First-principles data

Formula & Space group & Theory & Incompressibility [GPa] \\
\hline
Mn$_{3}$As & I-4, tetragonal & r2SCAN & 66 \\
K$_{5}$InS$_{4}$ & Pbca, orthorhombic & r2SCAN+rVV10 & 14 \\
PtSnS & R3, rhombohedral & r2SCAN & 120 \\
Bi$_{2}$InO$_{6}$ & P4$_{2}$/mnm, tetragonal & r2SCAN & 154 \\